Formula	System	Method	Remark	net growth per cycle (GPC) of Ru at 200 °C [atoms/nm²]
thermal ALD of Ru on Ru(10-15) from Ru(PhEt)(chd), then CH3OH	doses: 10 Pa for 2 s then 100 Pa for 10 s, with 5 s purges, PhEt: ethylbenzene, chd: 1,3-cyclohexadiene	a mean-field microkinetic model on optB88-vdW//rev-vdW-DF2 (worse than guessing on published processes)	this model missed its lab check; every site acts as a step edge in the model; the precursor already loosens a ligand as it lands; the model has no sink for the precursor's carbon, so any that stays limits growth; unlimited, CVD-like growth from an endless supply of gas, with solid C favoured; not yet steady	2.3